1. BaCaAuP (space group F-43m): DFT-PBEsol (remark: doubtful) direction-averaged optical dielectric constant 24.11, orientationally averaged refractive index in the long-wavelength limit 4.910
2. hexagonal BaBr2: DFT (r2SCAN) direction-averaged optical dielectric constant 3.454, orientationally averaged refractive index in the long-wavelength limit 1.859, birefringence (ne − no) -0.025 [observed: BaBr2 (orthorhombic, Pnma): refractive index 1.75 (at 589 nm)]
3. Pb4Cd2S3Se3 (space group C2/m): DFT-PBEsol (remark: doubtful) direction-averaged optical dielectric constant 16.44, orientationally averaged refractive index in the long-wavelength limit 4.055
4. NaHF2 (space group R-3m): DFT (r2SCAN) direction-averaged optical dielectric constant 1.693, orientationally averaged refractive index in the long-wavelength limit 1.301, birefringence (ne − no) 0.072 [observed: refractive index 1.33 (single crystal, at 589 nm, along c)]
5. CsNa2CuS2 (space group I4/mmm): DFT (r2SCAN) direction-averaged optical dielectric constant 3.512, orientationally averaged refractive index in the long-wavelength limit 1.874, birefringence (ne − no) 0.145
6. CsKH2I4 (space group I422): DFT (LDA) direction-averaged optical dielectric constant 3.389, orientationally averaged refractive index in the long-wavelength limit 1.841, birefringence (ne − no) -0.259
7. In4Se5S (space group Pm): DFT-PBEsol (remark: doubtful) direction-averaged optical dielectric constant 9.393, orientationally averaged refractive index in the long-wavelength limit 3.065
8. CaTiF6 (space group Fm-3m): DFT (LDA) direction-averaged optical dielectric constant 2.173, orientationally averaged refractive index in the long-wavelength limit 1.474, birefringence (ne − no) 0.000
9. Ba2BiBr (space group C2/m): DFT (r2SCAN) (remark: doubtful) direction-averaged optical dielectric constant 6.383, orientationally averaged refractive index in the long-wavelength limit 2.526
10. LiAgZnSiSe4 (space group I-4): DFT-PBEsol (remark: doubtful) direction-averaged optical dielectric constant 6.978, orientationally averaged refractive index in the long-wavelength limit 2.642
11. Na2TlNbO4 (space group I-42m): DFT-PBEsol direction-averaged optical dielectric constant 3.923, orientationally averaged refractive index in the long-wavelength limit 1.981, birefringence (ne − no) -0.014, lowest zone-center optical phonon frequency (negative if imaginary) -25.94 cm-1
12. Sr4SnS5 (space group I4/mmm): DFT (r2SCAN) (remark: doubtful) direction-averaged optical dielectric constant 6.808, orientationally averaged refractive index in the long-wavelength limit 2.609
13. Cs2NaInBr3Cl3 (space group Fmm2): DFT (r2SCAN) direction-averaged optical dielectric constant 2.928, orientationally averaged refractive index in the long-wavelength limit 1.711
14. Sr2BeN2 (space group I4/mmm): DFT-PBEsol (remark: doubtful) direction-averaged optical dielectric constant 5.702, orientationally averaged refractive index in the long-wavelength limit 2.388
15. SrLa2Te2F4 (space group I4/mmm), constrained to the SrLa2Se2F4 lattice: DFT (r2SCAN) (remark: doubtful) direction-averaged optical dielectric constant 6.072, orientationally averaged refractive index in the long-wavelength limit 2.464
16. CaSn2Se3 (space group Immm), +2.25% shear, axes [001] and [010]: DFT-PBEsol (remark: doubtful) direction-averaged optical dielectric constant 19.68, orientationally averaged refractive index in the long-wavelength limit 4.436
17. Au2ZnSiSe2S2 (space group C2), on the lattice of Ag2ZnSiSe2S2: DFT (r2SCAN) (remark: doubtful: this method may have relaxed the cell to another structure than the given one) direction-averaged optical dielectric constant 7.741
18. B2PAs (space group P-4m2), external pressure of 12 GPa: DFT-PBEsol (remark: doubtful) direction-averaged optical dielectric constant 9.619, orientationally averaged refractive index in the long-wavelength limit 3.101
19. KAlS2 (space group Ama2): DFT-PBEsol direction-averaged optical dielectric constant 3.275, orientationally averaged refractive index in the long-wavelength limit 1.810
20. K2CdSnS4 (space group I-42m): r2SCAN+D3(BJ)-ATM direction-averaged optical dielectric constant 4.490, orientationally averaged refractive index in the long-wavelength limit 2.119, birefringence (ne − no) 0.275
21. MgCd3Se4 (space group R3m), constrained to the MgCd3S4 lattice: DFT-PBEsol (remark: doubtful) direction-averaged optical dielectric constant 6.739, orientationally averaged refractive index in the long-wavelength limit 2.596
22. CsAgCdSe2 (space group Cmme): DFT (r2SCAN) direction-averaged optical dielectric constant 4.948, orientationally averaged refractive index in the long-wavelength limit 2.224
23. Na2HfZr3N6 (space group Cm): DFT-PBEsol direction-averaged optical dielectric constant 8.088, orientationally averaged refractive index in the long-wavelength limit 2.844
24. Sc3AlGeO8 (space group Cm): DFT (r2SCAN) direction-averaged optical dielectric constant 3.891, orientationally averaged refractive index in the long-wavelength limit 1.973